With DFT-LDA, we obtain for a SrO/BaO superlattice (rock salt, (111) orientation) (3 and 1 cation planes in turn, stress-free) (remark: not checked against measurements) a ΔE with respect to 0.75 SrO (rock salt) + 0.25 BaO (rock salt) of 31.1 meV per formula unit.